[DFT-PBEsol] W2TiReS8 (space group P3m1), -2% uniaxial strain along [11-20]: magnetization M = 0.0 Bohr magnetons per atom